cadmium tin zinc telluride (Cd3SnZnTe5) [R3m]; PET-OMat-S (machine-learned potential) (remark: without LO-TO splitting); highest zone-center phonon frequency 137 cm⁻¹
Ta-Ag compound Ta2Ag [Fmmm]; MACE-MPA-0 (machine-learned potential) (remark: without LO-TO splitting); highest zone-center phonon frequency 148 cm⁻¹
Sc2Sn3 [Immm]; PET-MAD-S 1.6 (machine-learned potential) (remark: without LO-TO splitting); highest zone-center phonon frequency 233 cm⁻¹
barium vanadium oxide (BaV3O8) [C2/m]; SevenNet-0 (machine-learned potential) (remark: without LO-TO splitting); highest zone-center phonon frequency 939 cm⁻¹
CuIn5S4Se4 [P-42m]; r2SCAN meta-GGA (remark: without LO-TO splitting); highest zone-center phonon frequency 350 cm⁻¹
chromium aluminum molybdenum carbide (CrAl2Mo2C5) [R3m]; SevenNet-0 (machine-learned potential) (remark: without LO-TO splitting); highest zone-center phonon frequency 714 cm⁻¹
cobalt zinc boride (Co3Zn2B2) [Cmmm]; MACE-MPA-0 (machine-learned potential) (remark: without LO-TO splitting); highest zone-center phonon frequency 860 cm⁻¹
tantalum vanadium titanium silicide (TaV2Ti2Si10) [I4/mmm]; MACE-MPA-0 (machine-learned potential) (remark: without LO-TO splitting); highest zone-center phonon frequency 384 cm⁻¹
rubidium mercury gallium telluride (RbHg2GaTe4) [I222]; DFT (PBEsol) (remark: without LO-TO splitting); highest zone-center phonon frequency 207 cm⁻¹
lanthanum aluminum telluride (La2AlTe) [R-3m]; SevenNet-l3i5 (machine-learned potential) (remark: doubtful: it relaxed to a cell whose proportions differ from the given one's by over 8%; without LO-TO splitting); highest zone-center phonon frequency 182 cm⁻¹
Al6 As3 In2 N5 [P3m1]; PET-OMAD-S (machine-learned potential) (remark: without LO-TO splitting); highest zone-center phonon frequency 737 cm⁻¹
Zr-Cr-Al compound ZrCrAl6 [P4/mmm]; DFT (PBEsol) (remark: without LO-TO splitting); highest zone-center phonon frequency 365 cm⁻¹
barium bismuth sulfide (Ba2Bi2S7) [Imma]; MACE-MPA-0 (machine-learned potential) (remark: without LO-TO splitting); highest zone-center phonon frequency 295 cm⁻¹
Mg-Pt-Au compound Mg3PtAu2 [P4/mmm]; DFT (PBEsol) (remark: without LO-TO splitting); highest zone-center phonon frequency 300 cm⁻¹
Cd3Be2S3Te2 [I-4m2]; PET-OMAD-S (machine-learned potential) (remark: without LO-TO splitting); highest zone-center phonon frequency 492 cm⁻¹
alpha-NbO2 [I41/a]; DFT (PBEsol) (remark: without LO-TO splitting); highest zone-center phonon frequency 747 cm⁻¹
Cd1 Hg3 S2 Se2 [Cmm2]; Stillinger-Weber (force field) (remark: without LO-TO splitting); highest zone-center phonon frequency 347 cm⁻¹
YGa12 [Fm-3m]; PET-MAD-S 1.6 (machine-learned potential) (remark: without LO-TO splitting); highest zone-center phonon frequency 315 cm⁻¹
tantalum titanium tungsten nitride (Ta2TiWN2) [P21/m]; SevenNet-0 (machine-learned potential) (remark: without LO-TO splitting); highest zone-center phonon frequency 511 cm⁻¹
MnMo3Ga4 [P4/mmm]; DFT (PBEsol) (remark: not the ground state; without LO-TO splitting); highest zone-center phonon frequency 252 cm⁻¹
As3 Pb2 Sb3 Sn1 Zn3 [Cm]; PET-MAD-S 1.6 (machine-learned potential) (remark: without LO-TO splitting); highest zone-center phonon frequency 223 cm⁻¹
Mn-Pt-Al compound Mn2Pt3Al [P4mm]; PET-OMat-S (machine-learned potential) (remark: without LO-TO splitting); highest zone-center phonon frequency 310 cm⁻¹
MnCo3 [R-3m]; MACE-MPA-0 (machine-learned potential) (remark: without LO-TO splitting); highest zone-center phonon frequency 223 cm⁻¹
zinc tin oxide (ZnSnO3) [I4/mcm]; GAM (remark: without LO-TO splitting); highest zone-center phonon frequency 850 cm⁻¹
Fe-Mn compound Fe7Mn [Cmmm]; MACE-MPA-0 (machine-learned potential) (remark: without LO-TO splitting); highest zone-center phonon frequency 244 cm⁻¹
Pd-Pt-Au compound PdPtAu7 [P-31m]; EAM (force field) (remark: without LO-TO splitting); highest zone-center phonon frequency 145 cm⁻¹
Li3ScAs2 [P-3m1]; DFT (PBEsol) (remark: without LO-TO splitting); highest zone-center phonon frequency 480 cm⁻¹
Mg-Sc-Ni compound Mg2ScNi9 [R-3m]; PET-OMat-S (machine-learned potential) (remark: without LO-TO splitting); highest zone-center phonon frequency 363 cm⁻¹
V-Cr compound V7Cr [I4/mmm]; MACE-MPA-0 (machine-learned potential) (remark: without LO-TO splitting); highest zone-center phonon frequency 294 cm⁻¹
bismuth tantalum sulfide (BiTaS4) [P2/m]; rVV10 (remark: without LO-TO splitting); highest zone-center phonon frequency 331 cm⁻¹
lanthanum rhodium phosphide (LaRhP) [P63/mmc]; r2SCAN meta-GGA (remark: without LO-TO splitting); highest zone-center phonon frequency 316 cm⁻¹
Ge1 O8 Sr1 V2 [P-3]; PET-MAD-S 1.6+D3(BJ) (machine-learned potential) (remark: without LO-TO splitting); highest zone-center phonon frequency 974 cm⁻¹